r2SCAN+rVV10 predicts that the etch step NF3(g) → F (on 2 Zr) + NF2 (near the surface, with no covalent bond to it) (NF3 breaking its N-F bond) on pristine monoclinic ZrO2(001) (1.07 nm² cell) (remark: the surface is metastable, as it has a lower form) has a QTAIM charge of the reacting Zr atom in the transition state of 2.65 e, a QTAIM charge of the reacting O atom in the transition state of -1.29 e, a QTAIM charge of the reacting N atom in the transition state of 0.86 e and a QTAIM charge of the reacting F atom in the transition state of -0.55 e.